Task: estimate the PBEsol result for Pd₅GeP (#123).
Answer: formation energy -0.50 eV per atom

Task: estimate the HSE06 result for germanium(II) selenide (#186) (remark: doubtful: it includes the strain energy of another functional's geometry).
Answer: formation energy -0.04 eV per atom
As measured, GeSe (Pnma) has a formation enthalpy of -50.3 kJ/mol (298.15 K, fluorine combustion calorimetry).

Task: estimate the vdW-DF2 result for CrRh2S4 (Fd-3m).
Answer: formation energy -0.58 eV per atom

Q: What does TM give for CuAgPb₂S₂F₂ (#115) (remark: doubtful: it includes the strain energy of another functional's geometry)?
A: The formation energy is -1.09 eV per atom.